Calculations on rutile-type TiO2 with 1 Zn and 1 W substituted on the Ti sublattice per 16-formula-unit cell (lowest-energy ordering among those sampled, stress-free, SG Fmm2, parent rutile axes labelled so that a ≤ b) with r²SCAN+rVV10 (remark: this method missed its lab check; undoped rutile TiO2 comes out much too soft) yield a soft-mode frequency along a of 43 cm-1, a soft-mode frequency along b of 43 cm-1, a soft-mode frequency along c of 57 cm-1, a soft-mode share of the ionic permittivity along a of 0.32, a soft-mode share of the ionic permittivity along b of 0.32 and a soft-mode share of the ionic permittivity along c of 0.46.
With DFT (r2SCAN), we obtain for SiC [P63mc] (wurtzite structure, in tension along [2-1-10], other stresses relaxed) a strain energy (at 15% tensile strain) of 278.1 meV/atom, a strain energy (at 17.5% tensile strain) of 359.9 meV/atom, a strain energy (at 20% tensile strain) of 446.7 meV/atom, a strain energy (at 22.5% tensile strain) of 536.8 meV/atom, a strain energy (at 25% tensile strain) of 628.7 meV/atom and a strain energy (at 27.5% tensile strain) of 721.2 meV/atom.